Calculated properties

NiAl(110)/SiO2(0001) coincidence interface (α-quartz, O-terminated), Ru on Al site, most energetically favourable site, 1 impurity atom per 1.74 nm², cell matching 15:8, misorientation 30°, strain on SiO2 2.9%/0.8% by r2SCAN (remark: an idealized interface, with no sites tried inside the SiO2; the partner has distorted) → minimum Ru-Ni distance from the solute 2.38 angstrom, minimum Ru-Al distance from the solute 2.61 angstrom, Ru solute charge from Bader analysis -0.94 e, Hirshfeld-projected local moment on the Ru impurity atom 0.00 μ_B, site volume of the Ru solute from Voronoi tessellation 12.0 Å^3